Simulation summary

Q: What does HSE06@PBE give for GeSiO4 (P21) (-0.5% biaxial strain in the (001) plane)?
A: The calculated band gap is 6.10 eV.

Task: estimate the GGA-PBEsol result for Zn3BN3 (P4/mmm).
Answer: density of states within about 0.2 eV of the Fermi level 0.069 states/eV per atom

Task: estimate the GGA-PBE result for MoZrC2 (R-3m) (ε_[0001] = -2.4%, uniaxial).
Answer: lattice constant a 3.208 Å, lattice constant c 15.29 Å, density 7.718 g/cm³, mean distance to the nearest neighbour 2.227 Å, shortest distance from Zr to its first shell of neighbours 2.293 Å and longest distance from Zr to its first shell of neighbours 2.293 Å

Q: What does GGA-PBEsol give for a sheet of BN?
A: The mean in-plane Young's modulus of the sheet is 276.8 N/m.

Q: What does GGA-PBE give for TaAl5 (P6322)?
A: The volume is 16.3 Å³/atom.

Task: estimate the GGA-PBEsol result for MnTe2 (manganese ditelluride) (Pa-3).
Answer: magnetic moment 0.36 μB/atom

Task: estimate the PW91 result for a freestanding sheet of TaS2 (tantalum disulphide) (strained +2.4% along both in-plane axes) (remark: without LO-TO splitting).
Answer: highest zone-center phonon 379 cm-1

Q: What does PBE+U give for FeMgNaF6 (P-31c)?
A: The largest spin moment on one atom is 4.430 μB.

Task: estimate the PET-OMat-S (machine-learned potential) result for SnRu3YSi (P-6m2) (ε_biax = +3.6% in the (0001) plane).
Answer: energy relative to the unstrained cell 26.74 meV/atom and mean in-plane stress, positive in tension 5.916 GPa

Q: What does GGA-PBE give for ZrHfSi2O8 (I-4m2) (ε_biax = +1.6% in the (001) plane) (remark: doubtful)?
A: The electron effective mass is 2.48 m_e.

Task: estimate the GGA-PBEsol result for SnAu4Mg (F-43m) (remark: doubtful: it includes the strain energy of another functional's geometry).
Answer: formation energy -0.16 eV/atom

Task: estimate the HSE06@PBE result for InAlCdTe4 (I-4).
Answer: calculated smallest direct gap 1.888 eV